Relaxed structures from a DFT study of interstitial H in amorphous In-Ta oxide (In:Ta = 5:1)

They can include metastable forms and reference structures, such as a clean host or a free molecule. Learned potentials proposed many of the starting structures, and made any amorphous part.

A periodic cell (HIn50O100Ta10, charge +1), relaxed in HSE06:
161
Lattice="12.9351 0 0 0 12.9351 0 0 0 12.9351" pbc="T T T"
In 2.322 1.32 0.028
In 9.988 8.226 0.105
In 10.123 3.433 0.16
In 3.163 4.754 0.233
Ta 11.456 0.643 0.366
In 6.994 5.879 0.522
O 2.868 8.416 0.572
H 9.951 11.216 0.807
O 9.689 12.158 0.811
O 3.44 2.886 0.915
O 6.162 8.817 1.205
O 0.305 9.969 1.217
O 11.399 4.637 1.296
O 8.625 7.009 1.293
O 7.163 12.112 1.321
In 5.359 0.128 1.377
O 6.196 2.074 1.351
O 0.125 6.563 1.411
O 3.956 11.28 1.48
O 12.153 12.32 1.515
O 10.465 1.863 1.614
O 9.967 9.509 1.781
O 1.982 0.705 2.037
O 2.815 5.715 2.004
In 1.162 8.176 1.987
In 1.753 11.561 2.02
In 4.334 9.329 2.142
O 5.978 5.345 2.348
In 7.903 8.865 2.367
In 5.094 3.376 2.451
In 11.72 10.441 2.639
In 8.63 12.143 2.761
O 0.838 3.924 2.861
Ta 12.332 5.261 2.861
O 2.408 9.495 2.933
O 8.633 3.879 3.221
In 9.112 5.877 3.179
In 0.881 1.897 3.262
O 5.262 0.168 3.426
O 11.004 6.662 3.376
In 10.204 2.491 3.619
O 7.867 10.448 3.663
O 3.529 3.607 3.791
Ta 2.398 5.276 3.808
O 7.703 7.343 3.814
O 12.75 8.94 3.752
O 0.522 11.531 3.752
O 11.935 1.347 3.948
O 0.721 6.32 3.89
In 5.586 6.695 3.906
O 5.237 8.781 3.935
O 11.386 4.169 4.124
O 10.454 11.453 4.09
O 8.098 0.456 4.364
O 6.169 2.634 4.431
O 3.651 6.406 4.461
Ta 6.223 0.754 4.834
In 1.495 9.87 4.816
O 3.273 10.958 5.05
In 12.092 12.531 5.024
O 1.703 1.373 5.104
In 11.811 7.725 5.065
In 7.639 3.907 5.204
In 9.013 10.318 5.348
O 9.056 5.506 5.421
O 1.803 4.475 5.61
O 6.37 5.751 5.638
In 5.091 10.006 5.626
O 9.399 2.646 5.701
In 3.129 2.802 5.684
O 9.803 8.423 5.772
O 4.438 1.061 5.95
In 7.952 7.277 5.946
In 2.55 12.634 5.93
O 1.947 8.262 6.027
O 5.901 11.923 5.978
In 10.682 4.476 6.12
O 7.14 9.297 6.389
O 0.652 11.521 6.38
O 11.827 6.259 6.505
In 9.118 0.76 6.696
O 12.08 9.267 6.724
O 11.267 0.43 6.759
O 6.899 1.087 6.856
O 8.92 11.61 6.958
O 12.183 3.562 7.107
In 0.622 5.117 7.205
O 4.066 3.511 7.323
O 4.021 6.644 7.258
O 7.129 3.84 7.367
In 5.332 5.121 7.4
O 4.236 9.364 7.475
Ta 5.291 0.169 7.569
Ta 2.798 7.929 7.632
In 12.674 1.672 7.682
O 3.55 12.265 7.718
In 10.603 8.145 7.818
O 1.806 1.383 7.876
O 8.59 6.988 7.917
Ta 0.105 10.47 7.975
In 7.575 10.49 8.109
O 1.514 6.583 8.363
O 1.569 9.537 8.371
O 8.959 1.578 8.734
O 6.065 11.746 8.764
Ta 8.047 3.255 8.873
In 3.099 2.767 9.03
O 9.48 4.37 9.016
O 8.995 9.192 8.996
O 4.851 1.299 9.103
O 1.165 3.884 9.147
O 6.319 6.157 9.059
O 0.336 11.97 9.125
O 11.514 6.959 9.238
O 11.664 9.759 9.248
In 4.529 9.94 9.429
In 2.163 12.818 9.374
Ta 7.653 7.474 9.471
O 11.981 1.693 9.615
O 3.291 8.111 9.718
O 6.506 9.067 9.665
O 3.874 4.515 9.839
In 2.054 5.511 10.121
In 10.321 0.713 10.232
O 6.971 3.53 10.322
O 3.671 11.691 10.285
In 10.44 5.616 10.36
O 9.041 12.034 10.441
In 12.447 8.21 10.622
In 9.963 10.236 10.55
In 5.445 0.086 10.728
O 2.141 1.592 10.737
O 8.824 6.869 10.72
In 5.311 5.571 10.82
In 0.255 2.801 10.878
O 1.016 6.937 11.306
O 1.262 9.446 11.322
O 11.478 4.151 11.464
O 7.079 0.981 11.598
Ta 2.689 8.169 11.63
O 4.28 9.393 11.612
O 6.464 7.086 11.737
O 11.595 12.41 11.729
O 3.451 6.338 11.771
O 6.128 11.264 11.752
O 11.36 9.535 11.917
O 1.378 4.331 11.985
O 11.197 6.877 12.008
O 10.052 1.575 12.086
In 6.448 9.188 12.069
O 8.557 9.592 12.118
In 0.033 10.91 12.28
In 3.643 11.257 12.349
In 7.984 12.142 12.33
In 6.778 2.839 12.424
O 4.266 0.387 12.527
O 5.463 4.537 12.623
In 12.698 5.539 12.624
O 0.026 1.725 12.826
O 1.74 12.026 12.75
O 8.268 4.233 12.906

A periodic cell (HIn50O100Ta10, charge +1), relaxed in r2SCAN:
161
Lattice="12.9351 0 0 0 12.9351 0 0 0 12.9351" pbc="T T T"
In 2.293 1.336 0.026
In 10.168 3.445 0.146
O 8.303 4.259 0.053
In 9.924 8.209 0.066
In 3.151 4.801 0.307
Ta 11.308 0.569 0.369
In 6.965 5.911 0.526
O 3.002 8.412 0.563
O 9.655 12.394 0.807
O 3.448 2.923 0.97
O 6.196 8.744 1.207
O 0.422 9.879 1.223
In 5.415 0.093 1.314
O 6.267 2.038 1.344
O 11.511 4.609 1.293
O 8.608 6.964 1.312
O 7.111 11.889 1.309
O 3.971 11.29 1.448
O 12.208 12.224 1.396
O 12.763 6.828 1.467
O 10.564 1.935 1.627
H 11.921 7.265 1.674
O 2.286 5.883 1.887
O 10.014 9.298 1.878
O 1.986 0.69 2.033
In 1.395 8.074 2
In 1.778 11.526 1.997
In 4.434 9.384 2.175
O 5.873 5.374 2.327
In 5.152 3.338 2.45
In 7.928 8.839 2.411
In 11.742 10.368 2.568
In 8.709 12.062 2.646
O 0.804 3.819 2.963
Ta 12.218 5.058 3.015
O 2.501 9.493 2.966
In 0.726 1.743 3.235
In 9.026 5.814 3.208
O 8.512 3.817 3.266
O 5.282 0.147 3.374
O 10.943 6.564 3.383
In 9.983 2.315 3.672
O 3.55 3.741 3.748
O 12.796 8.888 3.743
O 7.852 10.462 3.679
O 0.527 11.532 3.719
Ta 2.296 5.267 3.821
In 5.539 6.699 3.946
O 7.666 7.308 3.853
O 11.794 1.239 3.981
O 0.553 6.207 3.982
O 5.317 8.804 3.974
O 10.475 11.344 4.079
O 8.187 0.567 4.176
O 11.247 4.025 4.191
O 3.504 6.569 4.19
O 6.111 2.621 4.411
Ta 6.29 0.714 4.757
In 1.502 9.88 4.81
In 11.809 7.693 5.047
O 1.675 1.385 5.068
O 3.307 10.952 5.063
In 12.047 12.418 5.056
In 7.545 3.897 5.271
In 9.006 10.283 5.363
O 9.004 5.472 5.466
In 3.139 2.788 5.599
O 1.857 4.559 5.636
O 6.291 5.738 5.676
In 5.152 10.031 5.656
O 9.327 2.647 5.805
O 9.807 8.376 5.765
O 4.448 1.037 5.879
O 5.986 11.954 5.91
In 2.559 12.647 5.909
In 7.924 7.265 5.994
O 1.867 8.255 6.044
In 10.583 4.436 6.294
O 0.674 11.5 6.35
O 11.77 6.249 6.547
O 7.184 9.317 6.467
O 12.073 9.291 6.748
O 11.26 0.379 6.797
In 9.129 0.75 6.754
O 6.93 1.126 6.78
O 12.239 3.517 7.028
O 8.96 11.609 6.966
O 3.953 6.636 7.102
In 0.6 5.127 7.239
O 4.071 3.455 7.253
O 7.063 3.851 7.427
Ta 5.319 0.223 7.527
In 5.243 5.127 7.498
O 4.25 9.339 7.468
Ta 2.785 7.933 7.617
In 12.705 1.618 7.664
O 3.599 12.272 7.692
O 1.851 1.381 7.824
In 10.628 8.111 7.819
O 8.625 6.98 7.956
Ta 0.127 10.48 7.991
In 7.686 10.541 8.239
O 1.503 6.607 8.396
O 1.629 9.595 8.401
O 6.086 11.787 8.719
O 8.924 1.595 8.755
O 9.615 4.402 8.8
Ta 8.112 3.315 8.857
In 3.106 2.784 8.991
O 6.317 6.244 9.042
O 0.322 12.077 9.027
O 4.905 1.352 9.071
O 9.092 9.171 9.07
O 1.181 3.903 9.158
O 11.583 6.953 9.252
O 11.755 9.786 9.319
In 2.192 12.826 9.349
In 4.57 9.962 9.4
Ta 7.693 7.504 9.513
O 11.949 1.737 9.574
O 3.963 4.615 9.639
O 3.324 8.055 9.714
O 6.563 9.127 9.679
In 2.085 5.522 10.143
In 10.316 0.687 10.196
In 10.475 5.597 10.328
O 3.701 11.715 10.252
O 8.964 12.009 10.309
O 7.133 3.658 10.363
In 10.077 10.326 10.607
In 5.492 0.117 10.701
O 2.172 1.621 10.701
In 12.48 8.204 10.666
In 5.342 5.588 10.815
O 8.841 6.805 10.757
In 0.239 2.763 10.896
O 1.32 9.458 11.335
O 1.037 6.929 11.397
O 11.503 4.153 11.455
O 7.133 0.985 11.598
Ta 2.736 8.185 11.619
O 4.315 9.415 11.563
O 11.478 12.328 11.646
O 6.485 7.127 11.706
O 6.139 11.298 11.726
O 3.475 6.301 11.768
O 10.054 1.631 12.016
O 1.393 4.313 12.019
O 11.197 6.838 12.029
O 11.4 9.493 11.985
In 6.46 9.232 12.082
O 8.572 9.622 12.106
In 0.018 10.925 12.345
In 3.655 11.283 12.311
In 6.861 2.845 12.431
In 8.053 12.113 12.359
O 4.267 0.432 12.498
O 5.488 4.526 12.607
In 12.726 5.535 12.661
O 1.748 12.043 12.705
O 12.922 1.642 12.77

A periodic cell (HIn50O100Ta10, charge +1), relaxed in HSE06:
161
Lattice="12.9351 0 0 0 12.9351 0 0 0 12.9351" pbc="T T T"
In 2.284 1.335 0.033
O 8.313 4.237 0.085
In 9.944 8.207 0.072
In 10.174 3.443 0.164
In 3.073 4.809 0.304
Ta 11.334 0.575 0.408
In 6.994 5.893 0.482
O 2.962 8.444 0.548
O 9.652 12.42 0.836
O 3.437 2.949 0.926
O 6.196 8.8 1.208
O 0.397 9.899 1.236
In 5.39 0.12 1.33
O 6.223 2.066 1.312
O 11.518 4.629 1.297
O 8.605 6.958 1.298
O 7.101 11.959 1.302
O 12.764 6.848 1.457
O 3.956 11.296 1.456
O 12.19 12.242 1.463
O 10.58 1.958 1.654
H 11.93 7.26 1.73
O 2.311 5.902 1.906
O 10.034 9.272 1.872
O 1.983 0.698 2.032
In 1.385 8.095 1.985
In 1.762 11.54 2.004
In 4.43 9.404 2.178
O 5.886 5.382 2.294
In 5.153 3.365 2.43
In 7.942 8.827 2.38
In 11.732 10.365 2.584
In 8.679 12.096 2.647
O 0.821 3.826 2.953
Ta 12.246 5.072 3.014
O 2.496 9.483 2.962
In 9.048 5.825 3.2
In 0.78 1.764 3.265
O 8.573 3.83 3.276
O 5.288 0.164 3.385
O 10.961 6.568 3.378
O 7.901 10.446 3.635
In 10.069 2.36 3.687
O 3.559 3.718 3.736
O 0.557 11.527 3.742
Ta 2.318 5.259 3.818
O 7.684 7.31 3.832
O 12.783 8.893 3.766
In 5.564 6.699 3.912
O 11.855 1.256 4.001
O 0.583 6.208 3.965
O 5.293 8.796 3.966
O 10.501 11.344 4.094
O 8.161 0.509 4.227
O 11.296 4.055 4.208
O 3.552 6.512 4.218
O 6.14 2.618 4.413
Ta 6.279 0.715 4.781
In 1.508 9.865 4.806
In 12.07 12.42 5.049
O 1.748 1.388 5.073
In 11.801 7.694 5.064
O 3.294 10.948 5.069
In 7.583 3.886 5.249
In 9.024 10.284 5.328
O 9.021 5.471 5.461
In 3.188 2.8 5.611
O 1.87 4.541 5.619
O 6.314 5.734 5.639
In 5.118 10.019 5.65
O 9.352 2.626 5.795
O 9.799 8.382 5.78
O 4.473 1.058 5.912
O 5.943 11.941 5.916
In 2.567 12.638 5.917
In 7.929 7.256 5.967
O 1.919 8.257 6.038
In 10.59 4.45 6.322
O 7.155 9.294 6.4
O 0.678 11.488 6.369
O 11.803 6.228 6.52
In 9.145 0.708 6.733
O 12.062 9.278 6.746
O 11.28 0.371 6.783
O 6.944 1.082 6.809
O 8.938 11.568 6.95
O 12.251 3.513 7.012
In 0.614 5.111 7.207
O 3.997 6.645 7.159
O 4.044 3.499 7.293
O 7.078 3.835 7.396
In 5.29 5.121 7.449
Ta 5.321 0.202 7.547
O 4.232 9.354 7.483
Ta 2.794 7.922 7.624
In 12.684 1.635 7.678
O 3.585 12.288 7.697
In 10.59 8.168 7.831
O 1.82 1.387 7.863
O 8.547 6.995 7.943
Ta 0.12 10.464 7.988
In 7.615 10.464 8.144
O 1.519 6.573 8.366
O 1.581 9.526 8.401
O 9.014 1.567 8.719
O 9.688 4.396 8.675
O 6.083 11.751 8.706
Ta 8.198 3.283 8.777
In 3.076 2.791 9.013
O 4.896 1.324 9.083
O 6.279 6.189 9.066
O 9.035 9.169 9.057
O 0.356 12.008 9.072
O 1.143 3.896 9.178
O 11.536 6.984 9.231
O 11.696 9.79 9.285
In 4.557 9.961 9.415
In 2.186 12.836 9.361
Ta 7.643 7.463 9.519
O 11.974 1.712 9.598
O 6.523 9.092 9.647
O 3.317 8.055 9.729
O 3.879 4.577 9.76
In 2.028 5.519 10.144
In 10.35 0.692 10.246
O 7.337 3.58 10.325
In 10.468 5.581 10.271
O 3.694 11.717 10.262
O 9.022 12.04 10.422
In 12.448 8.224 10.64
In 10.003 10.282 10.596
In 5.469 0.105 10.721
O 2.157 1.619 10.723
O 8.806 6.708 10.706
In 5.24 5.67 10.828
In 0.23 2.767 10.919
O 1.291 9.468 11.331
O 11.463 4.168 11.443
O 1.008 6.955 11.36
O 7.085 1.003 11.606
Ta 2.701 8.204 11.614
O 4.292 9.432 11.57
O 6.477 7.152 11.688
O 6.182 11.301 11.711
O 11.542 12.379 11.71
O 3.425 6.325 11.812
O 1.329 4.355 12.028
O 11.175 6.861 11.99
O 11.383 9.516 11.95
O 10.067 1.63 12.057
In 6.458 9.25 12.083
O 8.571 9.526 12.079
In 0.008 10.92 12.348
In 3.626 11.283 12.324
In 6.87 2.867 12.402
In 8.051 12.199 12.377
O 4.249 0.41 12.512
O 5.54 4.544 12.539
In 12.667 5.563 12.643
O 1.732 12.032 12.733
O 12.93 1.674 12.803

A periodic cell (HIn50O100Ta10, charge +1), relaxed in r2SCAN:
161
Lattice="12.9351 0 0 0 12.9351 0 0 0 12.9351" pbc="T T T"
In 2.289 1.329 0.024
In 9.987 8.305 0.109
In 10.097 3.48 0.164
O 8.216 4.301 0.209
In 3.127 4.803 0.301
Ta 11.308 0.608 0.399
In 6.838 5.98 0.437
O 2.904 8.427 0.555
O 3.439 2.921 0.936
O 9.634 12.469 0.861
O 8.53 7.064 1.125
O 6.147 8.67 1.179
O 0.369 9.872 1.226
In 5.405 0.071 1.333
O 6.225 2.038 1.343
O 7.102 11.861 1.352
O 12.195 12.224 1.389
O 10.976 4.835 1.525
O 12.831 6.577 1.542
O 3.939 11.238 1.474
O 10.602 2.004 1.632
O 9.946 9.356 1.914
O 2.012 0.7 2.037
O 2.572 5.864 1.996
In 1.223 8.042 1.993
In 1.773 11.533 1.993
In 4.357 9.288 2.146
O 5.847 5.326 2.255
In 7.858 8.833 2.435
In 5.074 3.293 2.465
In 9.118 5.742 2.637
In 11.717 10.357 2.591
In 8.701 12.066 2.693
O 0.721 3.907 2.801
Ta 12.21 5.205 3.023
O 2.459 9.336 2.976
In 0.827 1.863 3.218
O 8.625 3.875 3.331
O 5.263 0.172 3.387
In 10.186 2.449 3.682
O 10.805 6.509 3.689
O 7.776 7.154 3.745
O 7.856 10.44 3.716
O 0.547 11.485 3.688
O 3.456 3.619 3.763
Ta 2.348 5.271 3.842
O 12.743 8.883 3.776
O 11.895 1.255 3.906
In 5.606 6.639 3.87
O 5.376 8.744 3.913
O 0.613 6.257 4.021
O 10.494 11.391 4.084
O 8.152 0.468 4.308
O 11.409 4.058 4.319
O 6.155 2.635 4.408
O 3.634 6.409 4.41
Ta 6.264 0.728 4.785
In 1.508 9.832 4.793
H 9.798 5.87 4.926
O 3.342 10.891 4.969
In 12.13 12.465 5.004
O 1.673 1.313 5.06
In 7.63 3.916 5.218
In 11.913 7.666 5.165
In 9.074 10.308 5.357
O 1.821 4.479 5.632
O 9.192 5.514 5.632
O 6.405 5.728 5.63
In 5.169 9.992 5.612
In 3.075 2.748 5.697
O 9.37 2.648 5.793
O 9.819 8.393 5.8
In 2.623 12.584 5.831
O 4.442 1.044 5.898
In 7.933 7.317 5.907
O 5.948 11.937 5.937
O 1.835 8.224 6.064
O 0.714 11.448 6.29
In 10.72 4.286 6.436
O 7.159 9.303 6.415
O 11.835 6.166 6.614
O 11.266 0.346 6.739
In 9.126 0.709 6.676
O 6.914 1.114 6.816
O 12.073 9.274 6.786
O 8.954 11.578 6.992
O 12.376 3.365 7.084
O 3.981 6.637 7.158
O 4.099 3.475 7.286
In 0.655 5.052 7.274
O 7.146 3.87 7.384
In 5.304 5.12 7.406
O 4.229 9.344 7.441
Ta 5.318 0.204 7.544
Ta 2.783 7.919 7.632
O 3.587 12.237 7.66
O 1.92 1.449 7.825
In 12.737 1.449 7.761
In 10.561 8.138 7.834
O 8.542 7.008 7.912
Ta 0.119 10.51 7.962
In 7.63 10.498 8.192
O 1.507 6.596 8.406
O 1.605 9.62 8.41
O 8.986 1.589 8.687
O 9.753 4.398 8.718
O 6.076 11.776 8.741
Ta 8.221 3.321 8.802
O 0.332 12.23 8.845
In 3.104 2.808 9.032
O 6.279 6.205 9.013
O 4.862 1.32 9.093
O 9.067 9.174 9.081
O 1.146 3.911 9.22
O 11.551 7.032 9.255
O 11.753 9.917 9.332
In 2.242 12.851 9.313
In 4.537 9.964 9.384
Ta 7.641 7.477 9.492
O 11.92 1.772 9.628
O 6.531 9.127 9.642
O 3.868 4.614 9.712
O 3.316 8.08 9.711
In 10.283 0.725 10.233
In 2.013 5.539 10.187
In 10.492 5.627 10.319
O 3.69 11.711 10.258
O 7.345 3.609 10.361
O 8.935 12.061 10.37
In 12.459 8.289 10.648
In 10.026 10.361 10.592
In 5.49 0.118 10.725
O 2.152 1.616 10.721
O 8.782 6.71 10.695
In 5.215 5.701 10.763
In 0.226 2.787 10.941
O 1.289 9.523 11.319
O 0.991 6.992 11.383
O 11.472 4.211 11.549
O 7.103 1.004 11.645
O 6.442 7.183 11.615
Ta 2.684 8.23 11.623
O 4.297 9.418 11.578
O 11.473 12.398 11.665
O 3.417 6.349 11.794
O 6.126 11.316 11.766
O 11.171 6.925 11.993
O 11.378 9.573 11.973
O 10.028 1.672 12.05
O 1.335 4.368 12.058
In 6.46 9.265 12.075
O 8.565 9.655 12.11
In 3.641 11.279 12.324
In 6.827 2.882 12.437
In 12.921 10.974 12.374
In 8.048 12.14 12.406
O 4.257 0.409 12.52
O 5.45 4.555 12.495
In 12.669 5.628 12.693
O 1.738 12.045 12.729
O 12.929 1.672 12.805

A periodic cell (HIn50O100Ta10, charge +1), relaxed in HSE06:
161
Lattice="12.9351 0 0 0 12.9351 0 0 0 12.9351" pbc="T T T"
In 2.273 1.322 0.027
In 9.981 8.3 0.084
In 10.114 3.486 0.173
O 8.231 4.274 0.187
In 3.084 4.779 0.262
Ta 11.319 0.612 0.422
In 6.876 5.943 0.412
O 2.854 8.427 0.556
O 3.434 2.916 0.889
O 9.617 12.493 0.879
O 8.536 7.044 1.12
O 6.146 8.736 1.192
O 0.329 9.891 1.24
O 6.194 2.06 1.324
O 7.078 11.933 1.344
In 5.368 0.101 1.357
O 12.166 12.234 1.432
O 11.025 4.853 1.507
O 12.9 6.558 1.52
O 3.91 11.241 1.487
O 10.611 2.022 1.648
O 9.963 9.319 1.893
O 1.987 0.708 2.033
O 2.654 5.791 1.996
In 1.185 8.087 2
In 1.748 11.552 2.002
O 5.893 5.336 2.248
In 4.344 9.303 2.154
In 5.08 3.331 2.434
In 7.878 8.831 2.403
In 11.694 10.354 2.606
In 9.154 5.777 2.654
In 8.662 12.104 2.685
O 0.74 3.903 2.816
Ta 12.253 5.221 3.015
O 2.446 9.338 2.976
In 0.863 1.875 3.257
O 8.68 3.912 3.339
O 5.26 0.197 3.405
In 10.246 2.483 3.681
O 10.847 6.519 3.679
O 7.798 7.183 3.739
O 7.894 10.434 3.669
O 0.552 11.479 3.705
O 3.494 3.597 3.754
Ta 2.385 5.26 3.821
O 12.73 8.885 3.798
O 11.936 1.271 3.934
In 5.63 6.647 3.851
O 5.337 8.739 3.917
O 0.665 6.265 3.981
O 10.504 11.391 4.091
O 8.129 0.43 4.332
O 11.441 4.084 4.309
O 6.194 2.633 4.42
O 3.68 6.365 4.416
Ta 6.259 0.738 4.807
In 1.508 9.829 4.795
H 9.821 5.865 4.94
O 3.323 10.898 4.982
In 12.129 12.461 4.999
O 1.745 1.324 5.069
In 7.669 3.912 5.204
In 11.907 7.667 5.193
In 9.07 10.319 5.327
O 1.847 4.452 5.602
O 9.22 5.523 5.643
O 6.439 5.729 5.601
In 5.131 9.986 5.613
In 3.14 2.765 5.69
O 9.4 2.635 5.774
O 9.811 8.415 5.826
In 2.63 12.586 5.85
O 4.47 1.066 5.932
In 7.945 7.322 5.893
O 5.911 11.928 5.943
O 1.885 8.236 6.063
O 0.711 11.446 6.303
In 10.752 4.288 6.422
O 7.133 9.295 6.362
O 11.904 6.118 6.565
O 11.281 0.332 6.739
In 9.142 0.692 6.679
O 6.93 1.075 6.836
O 12.073 9.267 6.775
O 8.929 11.557 6.97
O 12.387 3.349 7.073
In 0.69 5.018 7.238
O 4.034 6.658 7.199
O 4.075 3.529 7.322
O 7.163 3.861 7.359
In 5.346 5.126 7.362
O 4.216 9.36 7.459
Ta 5.322 0.182 7.561
Ta 2.797 7.91 7.639
O 3.581 12.251 7.669
In 12.727 1.454 7.77
O 1.896 1.435 7.867
O 8.473 7.047 7.907
In 10.524 8.251 7.866
Ta 0.118 10.502 7.957
In 7.571 10.454 8.117
O 1.542 6.553 8.372
O 1.566 9.569 8.41
O 9.04 1.581 8.673
O 9.767 4.397 8.685
O 6.077 11.75 8.737
Ta 8.254 3.303 8.767
O 0.351 12.173 8.888
In 3.086 2.8 9.045
O 6.257 6.152 9.043
O 4.856 1.294 9.102
O 9.006 9.205 9.079
O 1.126 3.898 9.221
O 11.499 7.07 9.226
O 11.69 9.908 9.284
In 2.235 12.849 9.332
In 4.519 9.952 9.406
Ta 7.593 7.456 9.499
O 11.94 1.746 9.643
O 6.487 9.093 9.62
O 3.302 8.09 9.723
O 3.804 4.545 9.856
In 1.977 5.527 10.178
In 10.301 0.739 10.271
O 7.416 3.56 10.333
In 10.48 5.636 10.282
O 3.678 11.701 10.271
O 8.973 12.096 10.453
In 12.435 8.3 10.622
In 9.969 10.348 10.59
In 5.463 0.1 10.741
O 2.137 1.602 10.74
O 8.767 6.691 10.667
In 5.165 5.719 10.778
In 0.22 2.787 10.947
O 0.969 6.998 11.335
O 1.255 9.516 11.328
O 11.442 4.232 11.528
O 7.058 1.015 11.643
O 6.429 7.183 11.622
Ta 2.653 8.229 11.629
O 4.268 9.422 11.602
O 6.153 11.308 11.747
O 11.508 12.427 11.709
O 3.385 6.361 11.81
O 11.358 9.586 11.933
O 11.165 6.943 11.968
O 10.036 1.677 12.079
O 1.288 4.386 12.052
In 6.448 9.266 12.084
O 8.554 9.594 12.091
In 3.613 11.273 12.341
In 6.829 2.886 12.418
In 12.902 10.967 12.38
In 8.029 12.205 12.418
O 4.238 0.38 12.535
O 5.482 4.558 12.474
In 12.633 5.641 12.674
O 12.921 1.691 12.818
O 1.718 12.028 12.752

A periodic cell (HIn50O100Ta10, charge -1), relaxed in r2SCAN:
161
Lattice="12.9351 0 0 0 12.9351 0 0 0 12.9351" pbc="T T T"
In 2.3 1.327 0.017
In 10.141 3.455 0.149
In 9.978 8.184 0.087
In 3.177 4.692 0.254
Ta 11.35 0.587 0.47
In 6.968 5.867 0.537
O 3.235 8.373 0.652
O 9.719 12.307 0.905
O 3.503 2.829 0.959
O 0.256 10.147 1.11
O 6.201 8.805 1.212
In 5.378 0.104 1.31
O 11.348 4.677 1.305
O 8.608 6.955 1.297
O 7.115 11.956 1.338
O 6.272 2.036 1.369
O 0.068 6.547 1.496
O 3.939 11.332 1.451
O 10.501 1.958 1.655
In 1.151 8.265 1.74
O 12.225 12.471 1.748
O 9.938 9.321 1.842
O 2.707 5.696 1.978
In 1.642 11.628 2
O 1.981 0.751 2.055
In 4.379 9.401 2.154
O 5.943 5.331 2.358
In 7.901 8.87 2.393
In 11.566 10.471 2.445
In 5.116 3.329 2.467
In 8.66 12.155 2.706
O 2.361 9.551 2.809
O 0.777 3.913 2.894
Ta 12.268 5.255 2.89
O 8.527 3.861 3.238
In 9.07 5.855 3.174
In 0.758 1.864 3.26
O 5.282 0.13 3.378
O 10.95 6.67 3.407
O 12.707 9.06 3.647
In 10.093 2.46 3.668
O 7.879 10.48 3.688
O 3.539 3.687 3.789
Ta 2.342 5.312 3.802
O 7.665 7.339 3.834
In 5.545 6.694 3.915
O 5.26 8.8 3.94
O 0.631 6.302 3.996
O 0.831 11.705 4.045
O 11.846 1.352 4.065
O 11.283 4.157 4.143
O 10.506 11.401 4.103
O 8.137 0.496 4.335
O 6.116 2.614 4.414
O 3.568 6.519 4.388
In 1.547 9.77 4.711
Ta 6.227 0.713 4.801
In 11.856 7.772 4.996
O 1.631 1.424 5.126
O 3.307 10.852 5.099
In 12.069 12.493 5.078
In 7.548 3.922 5.229
O 8.989 5.517 5.423
In 9.029 10.329 5.368
In 3.129 2.787 5.63
O 1.812 4.477 5.621
O 6.296 5.748 5.673
In 5.149 9.989 5.661
O 4.393 0.999 5.846
O 9.319 2.689 5.765
O 9.827 8.434 5.78
In 2.468 12.584 5.782
In 7.928 7.285 5.966
O 1.906 8.206 5.976
O 5.941 11.925 5.958
In 10.609 4.504 6.147
O 7.152 9.297 6.426
O 11.763 6.317 6.495
In 9.052 0.773 6.712
O 12.184 9.317 6.702
O 0.557 11.824 6.695
O 11.174 0.447 6.788
O 6.846 1.139 6.818
O 8.91 11.617 6.984
O 12.122 3.583 7.129
In 0.571 5.123 7.16
O 3.929 6.552 7.18
O 4.103 3.383 7.288
O 7.095 3.854 7.401
Ta 5.221 0.197 7.538
In 5.268 5.076 7.493
O 4.276 9.271 7.478
In 12.646 1.67 7.632
Ta 2.768 7.89 7.594
O 3.499 12.279 7.639
In 10.658 8.11 7.775
O 1.755 1.363 7.925
O 8.622 6.956 7.923
Ta 0.136 10.493 8.026
In 7.574 10.518 8.177
O 1.407 6.626 8.272
O 1.666 9.597 8.278
O 6.079 11.828 8.733
O 8.906 1.562 8.768
Ta 8.031 3.255 8.89
In 3.079 2.748 9.02
O 9.483 4.36 9.02
O 9.003 9.173 8.99
O 4.83 1.298 9.103
O 1.199 3.908 9.137
O 6.325 6.199 9.053
O 11.511 6.918 9.223
O 11.65 9.697 9.202
In 2.147 12.786 9.374
Ta 7.684 7.492 9.469
In 4.422 9.804 9.455
O 12.004 1.628 9.604
O 3.987 4.581 9.631
O 0.396 11.707 9.57
O 3.226 7.927 9.709
O 6.503 9.081 9.666
In 2.158 5.578 9.982
O 3.705 11.67 10.233
In 10.304 0.704 10.263
O 6.941 3.542 10.337
In 10.453 5.598 10.382
O 9.016 11.997 10.402
In 12.479 8.169 10.602
In 9.986 10.215 10.56
In 5.526 0.034 10.687
O 2.156 1.603 10.73
O 8.831 6.868 10.746
In 5.324 5.574 10.829
In 0.253 2.775 10.902
O 0.981 6.794 11.141
O 1.367 9.463 11.181
O 11.52 4.143 11.466
O 7.145 0.927 11.618
O 4.235 9.363 11.56
O 3.432 6.259 11.777
O 6.454 7.082 11.75
Ta 2.633 8.099 11.789
O 6.153 11.245 11.771
O 11.497 12.386 11.791
O 11.421 9.506 11.886
O 1.407 4.24 12.049
O 11.219 6.845 12.021
In 0.112 10.99 11.963
O 10.028 1.622 12.086
In 6.425 9.182 12.075
O 8.566 9.573 12.11
In 3.651 11.259 12.311
In 6.814 2.797 12.425
In 8.092 12.068 12.414
O 4.287 0.408 12.46
O 5.455 4.495 12.619
In 12.775 5.542 12.643
O 1.751 12.084 12.688
O 12.913 1.663 12.822
H 1.127 7.976 12.842
O 8.266 4.245 12.882
